Simulation summary

V₃Co₇ in C2/m, monoclinic, chromium at the vanadium position (next to 12 Co), 1 in 9
functional: optPBE-vdW
density of states within about 0.4 eV of the Fermi energy: 1.073 states/eV per atom

TiRh₃ in P6₃/mmc, hexagonal, (101̄1) face, 9.5 Å film
functional: HSE06
calculated band gap: 0.00 eV
experimental value: bulk TiRh3 (Pm-3m): band gap = 0 eV (a metal, no gap)